formula & space group & method & V/N [Å3/atom] \\
\hline
SnSiO4 & F-43m & r2SCAN meta-GGA & 22 \\